{"compound": "antimony sulfide bromide", "space_group": "No. 62", "system": "under biaxial strain of -1.2% in the (100) plane", "method": "PBE0@PBE", "computed lowest direct bandgap [eV]": 3.222, "observed": "unstrained SbSBr (Pnma): optical gap 2.2 eV (approximate, light absorption)"}
{"compound": "berthierite (FeSb2S4)", "space_group": "No. 62", "system": "-2.4% axial strain in the [100] direction", "method": "PBE0", "remark": "doubtful", "computed lowest direct bandgap [eV]": 2.650}
{"compound": "InAlSb2", "space_group": "P3m1", "method": "LDA", "computed lowest direct bandgap [eV]": 0.320}
{"compound": "LiNbO3-type lithium metatantalate", "system": "under biaxial strain of -1% in the (0001) plane", "method": "PBE0@PBE", "computed lowest direct bandgap [eV]": 6.306, "observed": "unstrained LiTaO3 (R3c): smallest direct gap 4.9 eV (298 K)"}
{"compound": "PbZrSrBaO6", "space_group": "No. 47", "system": "fixed BaSrZrTiO6 cell", "method": "HSE03", "computed lowest direct bandgap [eV]": 4.487}
{"compound": "BeLiAs", "space_group": "No. 129", "system": "+2.25% (110) biaxial strain, out-of-plane dimension fixed", "method": "GW (G0W0@PBE)", "computed lowest direct bandgap [eV]": 2.043}
{"compound": "wurtzite lithium bromide", "method": "PBE", "computed lowest direct bandgap [eV]": 5.013, "observed": "LiBr (rock salt, Fm-3m): band gap 7.6 eV (mostly low-temperature values)"}
{"compound": "Al4PAs2Sb", "space_group": "No. 6", "system": "under biaxial strain of -2.25% in the (010) plane", "method": "HSE06@PBE", "computed lowest direct bandgap [eV]": 1.431}